Within RPBE-D3(0) on r2SCAN+rVV10 geometries, one chlorine atom on suspended defect-free monolayer 1H-WSe<sub>2</sub> (remark: r2SCAN+rVV10 missed the one such barrier measured; bonds of the sheet break open; new bonds form within the sheet; partly strain, at r2SCAN+rVV10's lattice constant) is found to have a relative energy ΔE at the permeation TS (vs. free atom) of 5.96 eV and a transition-state energy for crossing the sheet vs. ½ Cl<sub>2</sub> of 7.26 eV.
one Si atom on free-standing graphene with a six-atom hole (one ring) whose 6 rim atoms are replaced by O was studied in r2SCAN+rVV10 (remark: not checked against measurements; roughly relaxed, and needn't be a minimum or a saddle), where its E − E<sub>free</sub> atom with the atom fixed at the bottleneck of the widest channel equals -0.04 eV.
one Sc atom on a free-standing h-BN sheet, one layer thick, with a 21.8° grain boundary built from 5-7 dislocation cores with N-N bonds was studied in rev-vdW-DF2 on r2SCAN+rVV10 geometries (remark: the same calculation in r2SCAN+rVV10 missed its lab check; the highest hop lies on one face, not in the crossing), where its E<sub>TS</sub> (through-sheet penetration, free atom = 0) equals 0.01 eV and its ΔE<sub>TS</sub> for passing through the sheet (ref. adatom on pristine sheet) equals 0.55 eV.
Within HSE06+rVV10 on r2SCAN+rVV10 geometries, single Cs atom on freestanding monolayer 1H-WSe<sub>2</sub> with one W and three adjacent Se atoms removed from the upper face (remark: the same calculation in r2SCAN+rVV10 missed its lab check; the saddle is unconfirmed) is found to have an E<sub>TS</sub> (through-sheet penetration, free atom = 0) of 1.04 eV and a ΔE<sub>TS</sub> for passing through the sheet (ref. adatom on pristine sheet) of 2.45 eV.
one Br atom on free-standing graphene with a divacancy whose 4 rim atoms each carry one H was studied in RPBE-D3(0) on r2SCAN+rVV10 geometries (remark: r2SCAN+rVV10 missed the one such barrier measured; partly strain, at r2SCAN+rVV10's lattice constant), where its relative energy ΔE at the permeation TS (vs. free atom) equals 3.33 eV, its transition-state energy for crossing the sheet vs. ½ Br<sub>2</sub> equals 4.45 eV and its saddle-point energy for passage through the sheet, relative to the pristine-sheet adatom equals 4.13 eV.
Within RPBE on r2SCAN+rVV10 geometries, one Cs atom on free-standing monolayer InSe with one Se vacancy in the upper face (remark: the same calculation in r2SCAN+rVV10 missed its lab check; may not be converged) is found to have an E<sub>TS</sub> (through-sheet penetration, free atom = 0) of 1.15 eV and a ΔE<sub>TS</sub> for passing through the sheet (ref. adatom on pristine sheet) of 2.56 eV.